Simulation summary

1. SiH2 adsorbed on hydroxylated α-cristobalite SiO2(101) with 4.9 single Si–OH groups per nm², intact molecule, surface coverage 0.61 nm^-2: ωB97M-V//r²SCAN+rVV10 (remark: the same calculation in r2SCAN+rVV10 missed its lab check; at best metastable, as a reacted form is lower in r2SCAN+rVV10) E_slab+ads − E_slab − E_ads,free -1.06 eV
2. dissociative electron capture by gaseous CrOBr to give CrBr + O⁻: B2GP-PLYP-D3(BJ)//ωB97X-D3(BJ) (remark: not checked against measurements; spin-contaminated) thermochemical onset at 0 K 3.08 eV
3. an isolated pair of neutral Se and Ir atoms, lowest electronic state found, relative to the separate atoms: scalar-relativistic ωB97M-V (remark: not checked against measurements; lacks spin-orbit coupling, which matters here) pair potential V(r) at r = 1.1 Å 128.2 eV, pair potential V(r) at r = 1.2 Å 78.71 eV, pair potential V(r) at r = 1.3 Å 47.58 eV, pair potential V(r) at r = 1.4 Å 27.92 eV, pair potential V(r) at r = 1.5 Å 15.43 eV, pair potential V(r) at r = 1.6 Å 7.547 eV
4. otherwise clean Si(001)-(2×1) surface, reaction H* + H* → H2(g) (recombinative desorption) at neighbouring atoms of two dimers in one row (Si-H and Si-H), 2.36 nm² supercell: rev-vdW-DF2//r²SCAN+rVV10 (remark: not checked against measurements; a bare dimer is flat rather than buckled in some state; the reference surface relaxed to a lower form) reaction energy ΔE_r to the isolated products 1.51 eV, surface reaction energy excluding product desorption 1.95 eV
5. La-doped HfO2/SiO2 bilayer on the Si(001) substrate, model's 2 Si atoms bonded to three Si and one O in the Si in a stack: PBEsol on HSE06 geometries (remark: atoms' shifts narrowly missed their lab check; one small model of the interface; the frozen core made Si's shifts 12% too large in test molecules) mean initial-state Si 2p BE shift vs. the mean line inside the Si 0.76 eV, lower end of the range of initial-state Si 2p binding energy shifts from the average line inside the Si 0.57 eV, max initial-state ΔE_B(Si 2p) relative to the mean E_B inside the Si 0.94 eV
6. MoCl5(a) + Si(a) → MoCl4(a) + SiCl(a) on tetragonal MoSi2(112) (Si-terminated): optB88-vdW//rev-vdW-DF2 (remark: this method puts whole depositions too far uphill; the surface itself rearranges) reaction energy for separately adsorbed reactants and products 0.03 eV
7. ruthenium metal [P6_3/mmc, hexagonal], jump of one solute V atom into a neighboring Ru vacancy, jump vector (0.33, 0.67, 0.5) in fractional coordinates, jump length 2.64 Å: PBEsol + a wind-force scattering model (remark: the same calculation in r2SCAN missed its lab check; its sign is often wrong in transition metals) wind effective charge–resistivity product K for current along the hop direction (negative if the atom is pushed with the electrons) 112 μΩ cm
8. MeCHO adsorbed on Si0.5Ge0.5(100)-(2×1), with one H on each dimer atom, intact molecule, surface coverage 0.82 nm^-2: r²SCAN+rVV10 (remark: not checked against measurements; one random arrangement of the alloy; at best metastable, as a reacted form is lower in r2SCAN+rVV10) E_slab+ads − E_slab − E_ads,free -0.32 eV
9. gaseous HfCl(OMe)⁺, doublet, cation of: chloro(methoxo)hafnium: ωB97X-D3(BJ) ZPE 1.174 eV, largest harmonic wavenumber 3197 cm^-1
10. dissociative electron attachment to gas-phase IrCl2(NH2) yielding IrCl(NH2)⁻ + Cl: r²SCAN-D4//ωB97X-D3(BJ) (remark: not checked against measurements) thermochemical onset at 0 K 1.25 eV
11. hydroxylated α-Al2O3 (0001) facet with bridge-bonded OH at a surface concentration of 15.3/nm², Mo atom (in Cl4Mo; bonded to 4 Cl, and to O of the surface) of the adsorbed product of the step O-H* + MoCl5 → O-MoCl4* + HCl, surface coverage 0.73 nm⁻²: r²SCAN on r²SCAN+rVV10 geometries (remark: the product may have lower forms) Bader atomic charge q(Mo) in the electronic ground state 2.18 e, local spin moment m_s(Mo) in the ground state 0.85 μ_B
12. InAs [F-43m], intrinsic stacking fault on (111): LDA on r²SCAN geometries fault energy per unit area 35.5 mJ/m²
13. O vacancy near the amorphous HfO2/amorphous SiO2 interface, 0.3 Å into the amorphous HfO2 from interface 1, total charge 0, reaction: the O vacancy + H2 → 2 H on its cations: r2SCAN (remark: one path at one site in one model; the H2 is bound to the site; not checked against measurements) transition-state energy relative to the isolated neutral site and gas-phase H2 0.72 eV, E_FS relative to neutral site + H2(g) -0.65 eV
14. ZrO2 (polar orthorhombic, No. 29) doped with Lu and Nb on 6.25% and 6.25% of the cation sites respectively, stress-free cell, one SQS of composition Zr28Lu2Nb2O64, uniform +P to -P reversal, polar ↔ spacer layers: r²SCAN+rVV10 (remark: not checked against measurements) energy of the polarization-reversed state with respect to the starting state, for a fixed dopant arrangement -1.0 meV per formula unit, c-axis spontaneous polarization, half the polarization change on switching 53.7 μC/cm²
15. conversion of Si(CH3)(OSiH3)3 and H3PO4 to Si(CH3)(OSiH3)2(OP(O)(OH)2) and SiH3(OH) in aqueous medium, un-ionized molecules at 1 M in pure water, without explicit solvation: LC-ωPBE-D3(BJ)/SMD//B3LYP-D4 (remark: checked against only a few measurements) ΔG of reaction (25 °C) 6.7 kJ mol⁻¹
16. 4H-carborundum, zinc atom occupying a carbon lattice site (Zn_C), 4H, C(h) site, charge state +1, 3 unpaired electrons, free-carrier scattering neglected, defect concentration 1×10²⁰ cm⁻³, directionally averaged: PBEsol (partly with r²SCAN force constants) + T-matrix and Boltzmann transport (remark: the same calculation in r2SCAN missed its lab check on dopants that give free carriers; the defect's scattering is probably a little low; leaves out scattering by the defect's spin or reorientation; from a small supercell, whose images affect the defect strongly) lattice thermal conductivity at 300 K with a boundary scattering length of 20 nm 23.7 W m-1 K-1, lattice thermal conductivity at 300 K with a boundary scattering length of 100 nm 48.6 W m-1 K-1, lattice thermal conductivity at 300 K with a boundary scattering length of 1000 nm 80.1 W m-1 K-1
17. amorphous Si3N4 with surface densities of 4.3 NH2 and 4.3 NH per nm², reaction N-H* + RuCp2 → N-Ru(C5H5)* + CpH (RuCp2 = bis(cyclopentadienyl)ruthenium) at a full inhibitor layer of acetylacetone (enol) (bound by Hacac + NH2* → C5H7O2* + NH3; 3.4 per nm²), 1.16 nm² supercell, gas pressure 10 Pa: transition-state theory on optB88-vdW//r²SCAN+rVV10 (remark: not checked against measurements; from a constrained structure, not a true saddle; its edge-sharing tetrahedra may be unusually reactive; one patch of a glass that a learned potential made; the slab has a lower form; with estimated vibrations) Arrhenius activation energy of the surface reaction starting from the adsorbed state at 250 °C 6.13 eV, log10 k_fwd (k_fwd in s⁻¹, adsorbed reactant) at 250 °C -47.3, log10 γ (γ = reaction probability per collision) at 250 °C -57.2
18. CoCl2 adsorbed on the Si-terminated CoSi2(111) surface: optB88-vdW//rev-vdW-DF2 (remark: the same calculation in rev-vdW-DF2 missed its lab check) chemisorption or physisorption energy (negative if bound) -3.37 eV, energy of formation from Co(s), HCl(g) and H2(g) -2.09 eV
19. gas-phase dissociative electron attachment e⁻ + SiCl(OMe) → Si(OMe)⁻ + Cl: CCSD(T)//ωB97X-D3(BJ) (remark: not checked against measurements) thermochemical onset at 0 K 4.16 eV
20. H–N bond scission in adsorbed NH to give adatoms on fluorine-precovered Rh(111) (13.9 F atoms/nm²), supercell area of 1.01 nm²: r²SCAN+rVV10//rev-vdW-DF2 (remark: not checked against measurements; an adsorbed atom has sunk below the surface; the slab's lower magnetic state isn't used) reaction energy for separately adsorbed reactants and products 1.28 eV
21. hafnium dioxide [Pca2_1, orthorhombic], nitrogen atom occupying an oxygen lattice site (N_O), charge 0, spin 1/2, on the O site with 3 Hf at a mean 2.10 Å, about C1 symmetry, nucleus: O with 4 Hf at 2.13 to 2.24 Å, 2.78 Å from the atom with the most spin: PBEsol on HSE06 geometries (remark: the electron may be partly the host's own) isotropic ¹⁷O HFCC -8.44 MHz, ¹⁷O dipolar hyperfine coupling T (A∥ = a_iso + 2T) -4.78 MHz, ¹⁷O NQCC -1.56 MHz, site spin magnetisation (Voronoi-cell integration) 0.030 electrons
22. Ag at the Σ17 (530)[001] symmetric tilt grain boundary in bcc Mo, substituting for Mo 2.6 Å from the boundary plane, one solute atom per 0.87 nm²: r2SCAN (remark: this method missed its lab check) energy of the segregated solute minus that of the solute on a substitutional site in bulk Mo -0.08 eV
23. the reaction CO* → C* + O* on Si-terminated IrSi(011) (axes b < a < c): rev-vdW-DF2 (remark: this method missed its lab check) activation barrier relative to the adsorbed reactant 2.46 eV, apparent activation barrier, referenced to the gas-phase reactant 0.95 eV
24. gas-phase dissociation La(vinyl)Cl2 → LaCl2 + C2H3: r²SCAN-D4//ωB97X-D3(BJ) (remark: not checked against measurements) D_0 3.20 eV
25. the gas-phase dissociative ionization e⁻ + SbCl2 → SbCl + Cl⁺ + 2 e⁻: ωB97M-V//ωB97X-D3(BJ) (remark: not checked against measurements) thermochemical onset at 0 K 16.21 eV
26. amorphous InGaZnO4 quenched at 270 K/ps, Ga atom (bonded to 4 O; 3.52 Å from the defect) at interstitial H (charge -1; as a hydroxyl; nearest metals Zn at 2.4 Å, Ga at 2.4 Å, Ga at 2.5 Å, In at 2.7 Å and Zn at 2.7 Å): HSE06 on r²SCAN geometries (remark: such values missed their lab check; a learned potential made the glass; the structure isn't a minimum in HSE06; it may ionize in a larger cell; metals trap two of the electrons, and in HSE06 such forms are almost never as stable as charge +1) C_Q(⁷¹Ga) 10.3 MHz
27. O vacancy near the amorphous SiO2/amorphous InGaZnO4 interface, at a depth of 1.2 Å in amorphous InGaZnO4 from interface 2, 3-fold coordinated by In: TASK (remark: one site in one model; shallow levels aren't counted; includes a wider rearrangement of the stack; a lower structure may be missing) stable charge state at the VBM of amorphous InGaZnO4 2 e, defect charge state with the Fermi level at the conduction band edge of amorphous InGaZnO4 -2 e
28. cobalt–xenon neutral-atom pair in isolation, cobalt projectile, xenon target at rest, energies in the laboratory system, classical scattering by the repulsive branch of the lowest state identified: scalar-relativistic r²SCAN (remark: not checked against measurements) S_n(E = 145 eV) 272 eV Å², S_n(E = 435 eV) 517 eV Å², S_n(E = 1449 eV) 951 eV Å², S_n(E = 4347 eV) 1510 eV Å²
29. O vacancy near the amorphous HfO2/amorphous In2O3 interface, 0.6 Å into the amorphous In2O3 from interface 1, total charge 0, reaction: the O vacancy + H2 → 2 H on its cations: r2SCAN (remark: one path at one site in one model; only H's modes are counted; not checked against measurements) ZPE correction to the forward barrier (H) -0.148 eV, forward-barrier shift from zero-point motion with deuterium -0.105 eV, ZPE correction to the reverse activation energy (H) -0.070 eV, zero-point energy correction to the reverse barrier for deuterium -0.049 eV, ΔE_ZPE (reaction, H) -0.078 eV, zero-point vibrational energy (ZPVE) correction to the energy of reaction, deuterium case -0.055 eV
30. platinum monosilicide [Pnma, orthorhombic], off-center F on Si's site: PBEsol + defect scattering theory (remark: not checked against measurements; the crystal distorts easily, so it may depend on the cell; may depend on the cell's size) direction-averaged residual resistivity per atomic percent in the dilute limit 41.8 μΩ cm per at.%, dilute-limit defect resistivity per at.% for current along a 35.6 μΩ cm per at.%, specific residual resistivity along the b axis (dilute limit) 38.0 μΩ cm per at.%, c-axis residual resistivity per atomic percent in the dilute limit 51.9 μΩ cm per at.%
31. gas-phase dissociative electron attachment e⁻ + In(tBu)3 → In(tBu)2 + tBu⁻: B2GP-PLYP-D3(BJ)//ωB97X-D3(BJ) (remark: not checked against measurements) thermochemical onset at 0 K 2.23 eV
32. (021) twin interface in C54-phase TiSi2, cell setting with a < b < c: LAK + Landauer transport (remark: the same calculation in r2SCAN missed its lab check on pure metals' clean boundaries) resistance–area product (RA) 2.27 fΩ m², mean probability of electron backscattering at the interface 58.3 %, area-normalised Landauer conductance, G/A 0.2570 ×10¹⁵ S/m²